CsCl-type RhIn, biaxially strained by +1% in the (110) plane, cell otherwise fixed / r2SCAN+rVV10 / density of electronic states g(E) within roughly 0.2 eV on either side of the Fermi level 0.585 states/eV per atom / mean carrier speed at the Fermi energy 3.884 10⁵ m/s / strain-induced change in total energy 3.643 meV per atom / average in-plane normal stress (+ tensile, − compressive) 3.672 GPa
wurtzite ZnS (space group P63mc), +2.4% shear, axes [1-100] and [11-20] / r2SCAN+D3(BJ) / calculated bandgap 2.82 eV; vs measured: unstrained ZnS (2H, P63mc): band gap 3.91 eV (2 K, gap at Gamma)
Cs2ZrClBr5 (space group I4mm) / r²SCAN / mean atomic volume 36.2 Å³ per atom
Cs2CdGeO4 (space group I-4) / LDA (remark: doubtful: it includes the strain energy of another functional's geometry) / heat of formation -1.83 eV atom⁻¹
trirutile MgBi2O6, (001) plane strained biaxially by +2% / r2SCAN+rVV10 / strain-induced change in total energy 6.425 meV per atom / average in-plane normal stress (+ tensile, − compressive) 4.297 GPa
TaHg3 (space group P-6m2) / HSE / mean atomic volume 20.4 Å³ per atom
CoAl (space group R-3m) / GGA-PBEsol / theoretical density 5.971 g/cm3 / avg. NN distance r_NN 2.465 Å / cell parameter a 2.682 Å / unit cell dimension c 11.50 Å / minimum nearest-neighbour distance for Co 2.465 Å; vs measured: Co0.4989Al0.4989 (alloy, B2, Pm-3m): density 6000 kg/m³, or 6 g/cm³ (polycrystal)
NiAuPd3Ag (space group P-6m2) / PBEsol+DMFT / long-time d-shell moment in the paramagnet (maximum over sites) 0.915 μB / largest instantaneous d-shell magnetic moment 1.039 μB